At the rev-vdW-DF2 level, As2 Na1 Sn2 in R-3m (uniaxially strained by -1.5% along [1-100]) shows a DOS within ~0.2 eV of EF of 0.323 states/eV per atom.